Computed values

the gas-phase reaction HiPr-amd → CH3CH(CH3)NC(CH3)NC(CH3)CH3 + H2, HiPr-amd: N,N'-diisopropylacetamidine by r²SCAN+rVV10//PBE0-D3(BJ) (remark: the same calculation in ωB97M-V missed its lab check on main-group barriers) -> enthalpy of activation at 298 K for a single step 195.2 kJ/mol
α-cristobalite SiO2(101) with 4.9 single silanols per nm², reaction Ta-O-H* + Hf(NMe2)4 → Ta-O-Hf(NMe2)3* + HNMe2 (next cycle's ligand exchange; following O-H* + TaCl5 → O-TaCl4* + HCl and then O-TaCl4* + H2O → O-TaCl3(OH)* + HCl and then O-TaCl3(OH)* + H2O → O-TaCl2(OH)2* + HCl and then O-TaCl2(OH)2* + H2O → O-TaCl(OH)3* + HCl and then O-TaCl(OH)3* + H2O → O-Ta(OH)4* + HCl; the grafted Ta is bonded to one O and one OH of the surface), 1.63 nm² cell by RPBE//r²SCAN+rVV10 (remark: r2SCAN+rVV10 missed its lab check on barriers; no saddle was found) -> overall barrier height, largest energy difference between any state and a later, higher one, counting desorption 0.00 eV
isolated Al adatom on Pt(111) at an A step (square microfacet) by transition-state theory on PBEsol (remark: the same calculation in r2SCAN+rVV10 missed its lab check on barriers) -> rate constant k(25 °C) per path for descent of the step by hopping 24000 s⁻¹, rate constant k(100 °C) per path for descent of the step by hopping 1.1e+06 s⁻¹, rate constant k(250 °C) per path for descent of the step by hopping 9.2e+07 s⁻¹, rate constant k(400 °C) per path for descent of the step by hopping 1.1e+09 s⁻¹
titanium trialuminide [I4/mmm], Co$_{\mathrm{Al}}$, Al 4d site, D0_22 structure by DFT-PBEsol (remark: it's magnetic in only some functionals) -> Co defect site moment along the supercell's total magnetic moment 0.00 Bohr magnetons
gaseous SiMe3(NEt2), name: (diethylamino)trimethylsilane by B2GP-PLYP-D3(BJ)//ωB97X-D3(BJ) (remark: not checked against measurements) -> vertical ionization energy 7.75 eV, adiabatic ionization energy 7.36 eV
the reaction AlH2(Cp)* → AlH(Cp)* + H* on Al-terminated Al3Ta(110) by RPBE//rev-vdW-DF2 (remark: the top lies below the separated reactants or products) -> forward activation barrier from the adsorbed reactant 0.68 eV, transition-state level on the energy profile, with the gas-phase reactant as zero -0.88 eV
Pbca Hf$_{0.5}$Zr$_{0.5}$O$_{2}$ with 6.25% Sn cation-site substitution and 3.12% uncompensated O-site vacancies, no applied stress, one SQS realization with cell contents Hf$_{15}$Zr$_{15}$Sn$_{2}$O$_{62}$ by r²SCAN+rVV10 -> CN_eff(O) 3.4, average bond length of O 2.138 Å
one magnesium atom incorporated on the cobalt sublattice of CoSi at 3.0 Å below the Co/Si-terminated (100) face by rev-vdW-DF2 (remark: this method missed its lab check on pure metals) -> E$_{seg}$ (vs. equivalent site 4.3 Å deep, negative when this site is preferred) -0.41 eV
gas-phase reaction Ga(NMe2) → GaH + MeN=CH2 by ωB97M(2)//PBE0-D3(BJ) (remark: not checked against measurements) -> ΔrH(298 K) 178.0 kJ/mol
pristine (0001) facet of β-phase Si$_{3}$N$_{4}$, surface N atom (bonded to H and 2 Si; 0.4 Å below the adsorbate-free surface's top heavy atom) beside reacted SiMe3(NMe2) (split into C4H11NSi (on N and Si), H (on N) and CH3 (on Si)), adsorbed at an areal density of 0.67/nm² by r²SCAN on r²SCAN+rVV10 geometries (remark: the surface is metastable, as it has a lower form; other products may be lower) -> N Bader charge (ground state) -1.95 e, Bader charge on N in the core-hole state, including the charge of the hole -1.56 e
first intermediate in the aqueous cleavage of the Si-O bond of Si(OSiH3)2F-OSiH3 (a cluster model of SiO2) by two HF, 3 further explicit waters, etchant at 1 mol/L, its parts already together, associative path; at this point: adduct by ωB97M-V/SMD//B3LYP-D4 -> Wiberg bond order between the central Si and the leaving O 0.64, charge of the central Si in Knizia's intrinsic atomic orbital scheme 1.94 e, q$_{IAO}$(leaving O) -0.98 e
gas-phase reaction SiF3(NHiPr) → SiHF3 + HN=CMe2 by CCSD(T)//PBE0-D3(BJ) (remark: not checked against measurements) -> ΔrH(298 K) 153.8 kJ/mol
a-HfO$_{2}$ slab with 6.7 surface OH per nm², full inhibitor layer of trimethylamine (bound by NMe3 → NMe3*), supercell area 1.19 nm², surface density 1.7 molecules per nm² by transition-state theory on HSE06-D3(BJ)//r²SCAN+rVV10 (remark: r2SCAN+rVV10 missed its lab check on layers' densities and losses; one more molecule would fit; one patch of a glass that a learned potential made; this layer may not form) -> log10 of the molecular desorption rate constant in s⁻¹ at 150 °C 10.5, log10 of the molecular desorption rate constant in s⁻¹ at 250 °C 11.8, log10 of the molecular desorption rate constant in s⁻¹ at 350 °C 12.7
In$_{2}$O$_{3}$ with an amorphous structure, In atom (bonded to 7 O; to 6 O without the defect; 3.66 Å from the defect) at an O vacancy (charge 0; the missing O was bonded to 4 In; nearest metals In at 1.6 Å, In at 1.8 Å, In at 2.4 Å, In at 2.5 Å and In at 3.7 Å) by DFT (r2SCAN) (remark: not checked against measurements; a learned potential made the glass; with the core hole its sign may differ) -> initial-state ΔBE(In 1s) vs. the In mean in the defect-free film 0.25 eV, ΔE$_{B}$(In 1s, initial state) with respect to the same site in the defect-free cell -0.02 eV
the reaction CHNH2* → CNH2* + H* on Si-terminated HfSi(210) (axes b < c < a) by harmonic transition-state theory on r²SCAN+rVV10//rev-vdW-DF2 (remark: the same calculation in rev-vdW-DF2 missed its lab check on barriers) -> log10 k$_{fwd}$ (s⁻¹) at 200 °C 1.6, log10 k$_{fwd}$ (s⁻¹) at 300 °C 3.7, log10 k$_{fwd}$ (s⁻¹) at 400 °C 5.1, log₁₀(k_−1/s⁻¹), reverse step, per site with θ = 1 for each reacting adsorbate, T = 300 °C 7.0
niobium trialuminide [I4/mmm], (213) surface plane, outer planes as cut: Al/Nb/Al/Al at depths of 0.0/0.4/0.7/1.1 Å, axes: 3.8 × 3.8 × 8.6 Å by rev-vdW-DF2 (remark: not checked against measurements) -> work function 4.37 eV
amorphous InGaZnO_x (In/Ga/Zn molar ratio 1/2/1), Ga atom (neighbours O at 1.88, 1.92, 1.96, 1.97 and 1.98 Å; nearest metal Ga at 2.87 Å; 4.31 Å from the defect) at an O vacancy (charge +1; the missing O was bonded to 3 In; nearest metals In at 2.0 Å, In at 2.2 Å, In at 2.8 Å, Ga at 3.3 Å and Ga at 3.9 Å) by HSE06 on r²SCAN geometries (remark: not checked against measurements; a learned potential made the glass; this method's Ga and In couplings were 30 to 70% too small in two measured radicals; the isotropic part lacks core polarization; this form is never the stable one in HSE06) -> ⁶⁹Ga isotropic hyperfine coupling constant 73.1 MHz, smallest-magnitude principal value of the ⁶⁹Ga hyperfine tensor 71.6 MHz, principal ⁶⁹Ga hyperfine coupling constant of intermediate magnitude 72.4 MHz, largest-magnitude principal value of the ⁶⁹Ga hyperfine tensor 75.4 MHz
the gas-phase dissociative ionization e⁻ + SeOCl2 → SeCl2 + O⁺ + 2 e⁻ by ωB97M-V//ωB97X-D3(BJ) (remark: not checked against measurements) -> E$_{th}$ (thermochemical, 0 K) 17.32 eV
vacancy-compensated Sr-doped Pca2₁ Hf$_{0.5}$Zr$_{0.5}$O$_{2}$, Sr on 3.12% of cation sites and vacancies on 1.56% of O sites, (001) film, in-plane biaxial strain +2%, a single quasi-random Zr$_{16}$Hf$_{15}$SrO$_{63}$ configuration by DFT (r2SCAN) (remark: not checked against measurements) -> lattice constant a 5.383 Å, b 5.158 Å, unit-cell parameter c 5.047 Å
single P-for-Mo substitution in the uppermost atomic plane of Mo(110) by rev-vdW-DF2 (remark: this method missed its lab check on pure metals) -> substitutional incorporation energy (P source: gaseous PH$_{3}$ minus 3/2 H$_{2}$, Mo sink: crystalline Mo) -2.07 eV, E$_{seg}$ (vs. equivalent site 4.4 Å deep, negative when this site is preferred) -1.79 eV
a-In-Zn-O (cation ratio In:Zn = 5:1), O atom (bonded to 3 In and 1 Zn at 2.10 to 2.21 Å), undefected host, quenched structure no. 2 by LAK on r²SCAN geometries (remark: such values missed their lab check; a learned potential made the glass) -> ¹⁷O NMR quadrupolar coupling parameter C_Q -1.04 MHz
B3 aluminum arsenide, B$_{\mathrm{As}}$ by DD-RSH-CAM (remark: a further charge may be stable) -> max. stable charge state q 0.00 e, lower end of the stable charge-state range -2 e
gas-phase reaction Zn(NMe2)2 + NH3 → Zn(NH2)(NMe2) + HNMe2 by transition-state theory on ωB97M-V//PBE0-D3(BJ) (remark: not checked against measurements; the barrier from the reactants' complex may be much higher) -> decadic logarithm of the rate per molecule (s⁻¹) at T = 200 °C with 100 Pa of the co-reactant 1.8, decadic logarithm of the rate per molecule (s⁻¹) at T = 300 °C with 100 Pa of the co-reactant 2.0, decadic logarithm of the rate per molecule (s⁻¹) at T = 400 °C with 100 Pa of the co-reactant 2.1
Si dangling bond (backed by three O) near the interface of SiO2 on Si(001) under 1.5% biaxial tension, depth in a-SiO$_{2}$ = 3.6 Å, relative to interface 2 by hybrid DFT (HSE06) (remark: one site in one model; this method missed its lab check) -> isotropic part of the 29Si hyperfine tensor at the atom with the largest spin, charge state 0 -1182.9 MHz